First-principles data

Compound	Space group	System	Method	Remark	Result
4H-SiC	P63mc	Mn on Si's site, on the 2a site with 4 C neighbours at a mean 1.88 Å	HSE06	this method missed its lab check on levels	emission linewidth at 300 K for electron capture by the 0 charge state 0.45 eV
rock salt magnesium monoxide	-	Ti on the Mg site (Ti(Mg))	DD-RSH-CAM	this method missed its lab check on levels	emission linewidth at 300 K for electron capture by the +2 charge state 0.86 eV
GaAl7N8	Cm	interstitial Mo, an ordered alloy	HSE06	a lower state may be missing; this method missed its lab check on levels	emission linewidth at 300 K for hole capture by the +1 charge state 0.57 eV
orthorhombic YF3	Pnma	Sn on Y's site	DD-RSH-CAM	the carriers may be the host's own; a charge may not be stable; this method missed its lab check on levels	emission linewidth at 300 K for hole capture by the -2 charge state 0.81 eV
zinc blende aluminum monophosphide	-	C on the Al site (C(Al))	DD-RSH-CAM	a lower state may be missing; this method missed its lab check on levels	emission linewidth at 300 K for hole capture by the 0 charge state 0.29 eV
wurtzite aluminium nitride	-	Sr on the Al site (Sr(Al))	HSE06	a lower state may be missing; not checked against measurements	emission linewidth at 300 K for electron capture by the 0 charge state 0.62 eV
h-boron nitride	-	vanadium on the B site	DD-RSH-CAM	this method missed its lab check on levels	emission linewidth at 300 K for electron capture by the +1 charge state 0.68 eV
YAG (yttrium aluminium garnet)	-	Cl on the O site (Cl(O))	DD-RSH-CAM	a lower state may be missing; a charge may not be stable; this method missed its lab check on levels	emission linewidth at 300 K for hole capture by the 0 charge state 0.66 eV
2H-MoTe2	P63/mmc	interstitial P	DD-RSH-CAM	a lower state may be missing; not converged with the cell's size; this method missed its lab check on levels	emission linewidth at 300 K for hole capture by the 0 charge state 0.18 eV
monoclinic gallium sesquioxide	-	Mg on the Ga site (Mg(Ga)), 4i Wyckoff site, 6 O neighbours, mean distance 2.00 Å	HSE06	a lower state may be missing; not checked against measurements	emission linewidth at 300 K for electron capture by the 0 charge state 0.70 eV
AlSb	F-43m	Mo on Al's site	DD-RSH-CAM	-	emission linewidth at 300 K for hole capture by the -1 charge state 0.23 eV
ferroelectric LiNbO3	R3c	Zn on Li's site	DD-RSH-CAM	this method missed its lab check on levels	emission linewidth at 300 K for hole capture by the 0 charge state 0.73 eV